First-principles data

r2SCAN ΔSCF on r2SCAN+rVV10 geometries run on bare Rh(111), surface Rh atom (bonded to 9 Rh, and to O of the adsorbate; 0.1 Å above the adsorbate-free surface's top heavy atom; one of 2 alike) beside intact adsorbed HCHO, coverage 1.01 per nm² finished: Rh 3d5/2 binding energy (referenced to the Fermi level, calibrated to one measured line) = 307.02 eV, Rh 3d5/2 core-level shift with respect to the substrate line = -0.20 eV, initial-state contribution to the substrate-referenced rhodium 3d5/2 binding-energy shift = -0.28 eV, Rh 3d5/2 final-state shift vs. the substrate line = 0.08 eV